Calculated properties

crystal	system	method	remark	result
GaN(10-10) slab, initially bare, with Cl surface coverage of 2.0 atoms per square nanometre	reaction HCl(g) → Cl(surface) + 1/2 H2(g), cell area 0.99 nm²	rev-vdW-DF2//r2SCAN+rVV10	not checked against measurements	ΔEr averaged over coverage from 0 to this value -0.50 eV
Pd(111) surface carrying 3.8 adsorbed bromine atoms per nm², with no termination before adsorption	reaction HBr(g) → Br(surface) + 1/2 H2(g), cell area 0.79 nm²	r2SCAN+rVV10	this method missed its lab check; its electronic state is in doubt; r2SCAN+rVV10's magnetism here may be an artefact	ΔEr averaged over coverage from 0 to this value -1.61 eV
Ge(110), with one H on each top Ge atom, after adsorbing 2.9 HCl per nm²	reaction HCl(g) → HCl(surface, split or whole), 1.36 nm² cell	rev-vdW-DF2//r2SCAN+rVV10	r2SCAN+rVV10 missed its lab check on metals; a rebuilt layer, which a real surface needn't reach	ΔEr averaged over coverage from 0 to this value -0.25 eV; average reaction energy from 2.2 per nm² to this coverage -0.05 eV